crystal & case & theory & remark & IR band intensity per simulation cell (sum over both field directions parallel to the surface) [km/mol] \\
\hline
α-cristobalite SiO2(101) with 4.9 single silanols per nm² & band of the O-H stretch of weakly hydrogen-bonded OH bonded to Si (one mode per cell) at the reacting site after the step O-H* + Ru(EtCp)(dmpd) → O-Ru(dmpd)* + EtCpH (dmpd = 2,4-dimethylpentadienyl), 1.6 nm² cell & PBEsol & not checked against measurements; the product may have lower forms; rough, from few k-points & 1400 \\